Simulation summary

At the PET-OMat-S (machine-learned potential) level, Al5TiRh4 [P4/mmm] shows a formation energy of -0.94 eV/atom.
According to HSEsol, PtIrLa [Imma] has a volume of 18.7 Å³/atom.
At the HSE06 hybrid DFT level, chalcopyrite AgGaS2 [I-42d] (-0.75% uniaxial strain along [001]) shows a lowest optical phonon at the zone centre (negative if imaginary) of 40.09 cm⁻¹.
At the HSE06 hybrid DFT level, AuMn2C [C2/m] shows a net magnetic moment of 1.72 μB/atom.
At the r2SCAN meta-GGA level, caesium peroxide [Cmce] shows a static dielectric constant of 8.6.
At the PET-MAD-S 1.6 (machine-learned potential) level, Al3PAsSb [P3m1] shows a volume of 24.1 Å³/atom.
According to HSE06 hybrid DFT, SnGeSi2O8 [Cmm2] has a volume of 9.1 Å³/atom.
At the HSE06 hybrid DFT level, GaAgMgTe3 [Cm] shows a theoretical band gap of 1.03 eV.
At the HSE03 level, palladium(IV) chloride [I4_1md] shows a volume of 23.9 Å³/atom.
According to r2SCAN meta-GGA, KGeO6I [P312] has a mean electron effective mass of 0.63 m_e.
At the MVS level, Pt3HfS8 [P-3m1] shows a hole mass (harmonic mean over directions) of 1.699 m_e.
At the r²SCAN+rVV10 level, SnAu4Ag [F-43m] shows a volume of 19.4 Å³/atom.
At the PET-OMat-S (machine-learned potential) level, CrIn2N3 [C2/m] shows a shear modulus (Hill average) of 94.11 GPa, a Young's modulus (Hill average) of 239.8 GPa, a highest zone-centre vibration of the computed cell of 611.2 cm⁻¹, a Poisson's ratio (Hill average) of 0.274, a longitudinal speed of sound in a polycrystal of 6.349 km/s and a transverse speed of sound in a polycrystal of 3.543 km/s.
According to SCAN+rVV10, MnGaF6 [R-3] (remark: doubtful: it includes the strain energy of another functional's geometry) has a formation energy of -2.82 eV/atom.
According to HSE06 hybrid DFT, NaO3 [P21] (+1% uniaxial strain along [001], other dimensions held) (remark: doubtful: it relaxed to a cell whose proportions differ from the given one's by over 8%) has a density of states within about 0.2 eV of the Fermi level of 0.523 states/eV per atom, an energy relative to the unstrained cell of 0.192 meV/atom and a uniaxial stress, positive in tension of 0.364 GPa.
According to SevenNet-l3i5 (machine-learned potential), GaB4As3PSb [P1] (uniaxially strained by -1.6% along [100]) has a volume of 15.5 Å³/atom.
According to AM05, CrAu2O2 [P-3m1] (-0.5% biaxial strain parallel to (0001)) (remark: doubtful) has a density of states within about 0.2 eV of the Fermi level of 0.513 states/eV per atom.
At the evGW0@r²SCAN level, InCd2KSe2S2 [Fmm2] shows a theoretical band gap of 2.21 eV.
At the r2SCAN meta-GGA level, ferroelectric LN (-1% biaxial strain parallel to (11-20)) shows a lowest optical phonon at the zone centre (negative if imaginary) of 156.3 cm⁻¹.
At the DFT (PBEsol) level, CdLiRbS2 [I-4m2] shows a mean electron effective mass of 0.24 m_e.
According to DFT (PBEsol), MoInO4F [C2/m] has a mean electronic relative permittivity of 3.033 and a long-wavelength refractive index (mean over directions) of 1.742.
At the DFT (PBEsol) level, Al2Ga2AsSb3 [Cm] shows a hole mass (harmonic mean over directions) of 0.111 m_e.
According to HSE06 hybrid DFT, Sn4CuPd2 [R-3m] (remark: doubtful) has a density of states within about 0.2 eV of the Fermi level of 0.292 states/eV per atom.
According to PET-MAD-S 1.6 (machine-learned potential), Zn4ZrY [F-43m] (in the unit cell of YZrAl4) has a lowest optical phonon at the zone centre (negative if imaginary) of 92.82 cm⁻¹.